First-principles data

compound, symmetry, functional, remark, total magnetic moment per atom [Bohr magnetons per atom]
Cu2InMg6, Immm, LDA, -, 0.00
Co16SiO3(CO3)15, R32, r2SCAN+U, -, 0.00
Ba4FeO8Pa, Cmmm, r2SCAN, -, 0.00
NiGa15Si16O48, P31m, r2SCAN, the magnetic order is undecided, 0.04
Mg2Rh3Zr, P-3m1, r2SCAN, -, 0.00
Cu3ErS3, R-3, HSE06, 4f moments left out, 0.00
CoRu5Sc6, Immm, r2SCAN, -, 0.00
CuLaSb2, P4/nmm, r2SCAN, -, 0.00
AgAl3Na2P6S18, C2, r2SCAN+rVV10, -, 0.00
N24SnTa8Zn15, P1, r2SCANh, -, 0.00
chalcopyrite silver gallium selenide, I-42d, HSE06, -, 0.00
Mn16O31F, Fmm2, r2SCAN+U, the magnetic order is undecided, 0.01
AsSSc, P4/nmm, r2SCAN+rVV10, -, 0.00
AsCZr3, Cmcm, r2SCAN, -, 0.00
Hg7Se32SnZn24, Cm, HSEsol, -, 0.00
Cu2BeGeSe4, I-42m, HSE06+D3, -, 0.00
As4Ge2Sr3, C2/c, r2SCAN, -, 0.00
Mg24Ni3O32SnZn4, I4/mmm, r2SCAN+U, the magnetic order is undecided, 0.00
AuMgZn, Pnma, r2SCAN+rVV10, -, 0.00
Ba2O5Sc2, C2/m, r2SCAN, -, 0.00
In2S2Se2Sr, Cccm, r2SCAN+rVV10, -, 0.00
SnSr, Cmcm, r2SCAN, -, 0.00
Tm2AlSi2, Immm, r2SCAN, 4f moments left out, 0.00
Al2Ca3HeO6, I4/mmm, r2SCAN, -, 0.00